First-principles data

| compound | system | functional | remark | trapping energy [eV] |
|---|---|---|---|---|
| monoclinic germanium phosphide | self-trapped electron polaron | r2SCAN+rVV10 | no self-trapped carrier was found | 0.00 |